First-principles data

Q: What does BSE on r2SCAN give for monoclinic Ca$_2$(O$_2$)Cl$_2$ (space group C2/m, No. 12)?
A: The O K-edge linear dichroism is 16.39 Mb and the energy of the first O K-edge peak below the conduction band minimum (BSE) is 5.2 eV.

Q: What does BSE on r2SCAN give for WO3 (space group P4/nmm)?
A: The O K-edge linear dichroism is 1.04 Mb and the energy of the first O K-edge peak below the conduction band minimum (BSE) is -1.3 eV.

Q: What does BSE on r2SCAN give for monoclinic (NO)(PF$_6$) (space group P2$_1$, No. 4)?
A: The O K-edge linear dichroism is 11.81 Mb and the energy of the first O K-edge peak below the conduction band minimum (BSE) is 8.0 eV.

Task: estimate the BSE on r2SCAN result for SbNOF6 (space group P1).
Answer: O K-edge linear dichroism 15.45 Mb and energy of the first O K-edge peak below the conduction band minimum (BSE) 7.9 eV